Calculated properties

Formula & Space group & Theory & Density of states within about 0.4 eV of the Fermi level [states/eV per atom] \\
\hline
PtSeTe & P3m1 & r2SCAN+SOC & 0.344 \\
InZn$_2$LaMg & I$\bar{4}$m2, #119 & r2SCAN & 0.497 \\
NbTaCAs & P6$_3$mc, #186 & HSE12 & 0.246 \\
Cu$_6$Ag & I4/mmm, #139 & WC & 0.287 \\